Simulation summary

| Formula | Space group | System | Theory | Volume [Å³/atom] |
|---|---|---|---|---|
| AuCuIn<sub>4</sub>Sc<sub>6</sub> | I4/mmm | (001) in-plane biaxial strain of +1.5% | HSE | 21.4 |
| Li<sub>3</sub>PSe<sub>4</sub> | Pmn2<sub>1</sub> | - | r²SCAN | 23.2 |